{"compound": "bare (110) surface of rutile SnO2", "system": "reaction Sn(acac)2* + Hacac(g) → Sn(acac)3* + H* (on O) at a top Sn atom (originally bonded to 5 O), cell area 1.29 nm²", "method": "rev-vdW-DF2//r²SCAN+rVV10", "remark": "not checked against measurements; a state may be metastable; crowded by its periodic images; sensitive to the slab's thickness", "reaction energy of the ligand's uptake [eV]": -0.18}